Computed values

GGA-PBEsol run on RbTi5Se8 in #12, neutral Se vacancy (site 3 of 4), 28-atom supercell, referenced to the pure elements (remark: doubtful: it relaxed to a cell whose proportions differ from the given one's by over 8%) finished: formation energy = 3.47 eV
r²SCAN+D3(BJ) run on ordered Cd0.375Zn0.625S0.25Te0.75 in #8, neutral Cd vacancy (next to 4 Te), 32-atom supercell, referenced to the pure elements (remark: doubtful) finished: formation energy = 2.14 eV
GGA-PBEsol run on Y6Sb2As3Te in #2, neutral antisite Sb on the As sublattice (site 1 of 2), 36-atom supercell, referenced to the pure elements finished: formation energy = 0.98 eV
r²SCAN+SOC run on Pt2Ag3 in P2/m, neutral C interstitial, 40-atom cell, Ag-rich (remark: doubtful: it includes the strain energy of another functional's geometry) finished: formation energy = 1.44 eV
PET-MAD-S 1.6 (machine-learned potential) run on Ba2Sr8Mg in #123, neutral Ba vacancy, 33-atom supercell, referenced to the pure elements finished: formation energy = 1.00 eV
r²SCAN+D4 run on BaSeS in Cmcm, neutral Ba vacancy, 30-atom cell, from the pure elements (remark: doubtful: it includes the strain energy of another functional's geometry) finished: formation energy = 6.10 eV
rev-vdW-DF2 run on ordered AlAs0.5Sb0.5 in #156, neutral As vacancy (site 1 of 2), 32-atom supercell, referenced to the pure elements (remark: doubtful: it includes the strain energy of another functional's geometry) finished: formation energy = 3.42 eV
MACE-MPA-0 (machine-learned potential) run on NdTl3 in #221, neutral Nd vacancy, supercell size: 32 atoms, chemical potential limit: Nd-rich finished: formation energy = 2.42 eV
r²SCAN-L run on NpPt3 in #194, neutral Np vacancy (site 1 of 2), supercell size: 32 atoms, chemical potential limit: Np-rich (remark: doubtful: it includes the strain energy of another functional's geometry) finished: formation energy = 5.28 eV
HSE run on Mo3Ru in #223, neutral Ru vacancy, supercell size: 32 atoms, chemical potential limit: Ru-rich (remark: doubtful: it includes the strain energy of another functional's geometry) finished: formation energy = 3.43 eV
r²SCAN run on Au3Al2 in #166, neutral Au vacancy (12-fold site), supercell size: 35 atoms, chemical potential limit: Au-rich finished: formation energy = 0.77 eV
MACE-MPA-0 (machine-learned potential) run on Sc4IrZn3 in #123, neutral Zn vacancy (site 1 of 3), 32-atom supercell, referenced to the pure elements finished: formation energy = 1.29 eV
HSE run on LiSb3O8 in P21/c, neutral O vacancy (site 1 of 4), 48-atom cell, from the pure elements (remark: doubtful: it includes the strain energy of another functional's geometry) finished: formation energy = 3.37 eV
GGA-PBEsol run on CuMnSeTe in Cm, neutral Cu-on-Mn antisite, 32-atom cell, from the pure elements finished: formation energy = 0.25 eV
r²SCAN run on SrYPt2Ga2 in #12, neutral Sr vacancy, 24-atom supercell, referenced to the pure elements finished: formation energy = 3.47 eV
MACE-MPA-0 (machine-learned potential) run on ordered Hf0.5Ti0.5SiO4 in #71, neutral antisite Si on the Ti sublattice, 48-atom supercell, referenced to the pure elements finished: formation energy = 1.73 eV
PET-OMat-S (machine-learned potential) run on MnAu5Cu in #123, neutral antisite Cu on the Au sublattice (11-fold site), 28-atom supercell, referenced to the pure elements finished: formation energy = 0.34 eV
PET-OMat-S (machine-learned potential) run on TiCo6Si5 in #10, neutral Si vacancy (8-fold site), 48-atom supercell, referenced to the pure elements finished: formation energy = 0.31 eV
rVV10 run on ordered AlSCl0.5Br0.5 in #8, neutral Br vacancy, 36-atom supercell, referenced to the pure elements finished: formation energy = 3.20 eV
r²SCAN+rVV10 run on Y3O4Cl in #63, neutral O vacancy (site 1 of 3), 32-atom supercell, referenced to the pure elements finished: formation energy = 7.03 eV
r²SCAN run on GaAl6P2As5 in #44, neutral Al vacancy (site 1 of 6), 28-atom supercell, referenced to the pure elements (remark: doubtful: the cell, or its vacuum, may be too small for this result) finished: formation energy = 3.98 eV
rSCAN run on Zr4SnC2Se in #187, neutral Zr vacancy (site 2 of 2), 32-atom supercell, referenced to the pure elements (remark: doubtful: it includes the strain energy of another functional's geometry) finished: formation energy = 4.49 eV
r²SCAN+SOC run on IrGeP in #31, neutral Ge vacancy, 24-atom supercell, referenced to the pure elements (remark: doubtful: it includes the strain energy of another functional's geometry) finished: formation energy = 2.70 eV
LAK run on CdSnO2 in #1, neutral Sn vacancy (site 1 of 3), 24-atom supercell, referenced to the pure elements (remark: doubtful: it includes the strain energy of another functional's geometry) finished: formation energy = 5.87 eV
HSE06+D3(BJ) run on ScSbSeTe2 in C2/m, neutral Te-on-Se antisite (next to 6 Sb), 30-atom cell, from the pure elements (remark: doubtful: it includes the strain energy of another functional's geometry) finished: formation energy = 0.42 eV
DFT-LDA run on CaLa2SbN in P4/mmm, neutral Ca vacancy, 30-atom cell, from the pure elements (remark: doubtful: it includes the strain energy of another functional's geometry) finished: formation energy = 0.71 eV
HSE run on Rh2PdSb in I4/mmm, neutral Sb vacancy, 32-atom cell, from the pure elements (remark: doubtful: it includes the strain energy of another functional's geometry) finished: formation energy = 4.87 eV
SevenNet-0 (machine-learned potential) run on Sr10Bi4O3 in I4/mmm, neutral Sr vacancy (site 2 of 4), 34-atom cell, from the pure elements finished: formation energy = 0.79 eV
SOGGA run on SrMg2ScAu4 in #166, neutral antisite Mg on the Sc sublattice, 32-atom supercell, referenced to the pure elements finished: formation energy = 0.73 eV
rev-vdW-DF2 run on TiPt4S3Se7 in #156, neutral antisite Se on the Pt sublattice (site 1 of 4), 45-atom supercell, referenced to the pure elements (remark: doubtful: it includes the strain energy of another functional's geometry) finished: formation energy = 1.33 eV
r²SCAN run on ScCr2Pd9 in #123, neutral Pd vacancy (site 3 of 4), 48-atom supercell, referenced to the pure elements (remark: not the ground state) finished: formation energy = 1.58 eV
OFR2 run on Sc2Sn3Bi in I41/amd, neutral Sc interstitial, 24-atom cell, from the pure elements (remark: doubtful: it includes the strain energy of another functional's geometry) finished: formation energy = 1.53 eV